According to PBE+D3(BJ), SiPBr (Ima2, orthorhombic) (remark: doubtful) has a static dielectric constant of 19.0.
According to PBEsol, GaAlN2 (P3m1) (-2% biaxial strain in the (0001) plane) has a static dielectric constant of 9.1.